r2SCAN run on AcPdSb [F-43m] finished: mass that the first step gives off as Sb = 11.7 %